Computed values

| Formula | Space group | System | Method | Remark | Result |
|---|---|---|---|---|---|
| wurtzite ZnO | P63mc | Hf on Zn's site | HSE06 hybrid DFT | - | nearest-neighbour Hf–O distance, charge state +2 1.95 Å; displacement of Hf from the lattice site in charge state +2 0.05 Å |
| Al₃Sc (scandium trialuminide) | Pm-3m | Rh substituting for Sc in an off-center position | RPBE + defect scattering theory | not checked against measurements | residual resistivity increase per at.% of defects, dilute limit 26.8 μΩ cm per at.% |